Task: estimate the r2SCAN+rVV10 result for Rb2Pa2PuSe6 (C2/m).
Answer: 4p-projected electron count per Rb site in the occupied bands 6.0, Rb 4p-band center vs. EF (occupied states) -12.53 eV, 6d-projected electron count per Pa site in the occupied bands 2.3, 5f-projected electron count per Pa site in the occupied bands 1.8, Pa 5f-band center vs. EF (occupied states) -1.36 eV and 6d-projected electron count per Pu site in the occupied bands 1.8

Q: What does r²SCAN give for YScMgAg (F-43m)?
A: The 4d-projected electron count per Y site in the occupied bands is 2.5, the Y 4d-band center vs. EF (occupied states) is -1.49 eV, the 3d-projected electron count per Sc site in the occupied bands is 1.8, the Sc 3d-band center vs. EF (occupied states) is -1.21 eV, the 4d-projected electron count per Ag site in the occupied bands is 9.7 and the Ag 4d-band center vs. EF (occupied states) is -4.97 eV.

Task: estimate the r2SCAN + SOC result for BaAgAlF6 (P312).
Answer: r2SCAN+SOC band gap 3.44 eV

Task: estimate the r²SCAN result for Zr4Ge2CN (P-3m1).
Answer: mean imaginary dielectric constant ε₂ due to interband transitions at wavelengths of 800 to 2500 nm 28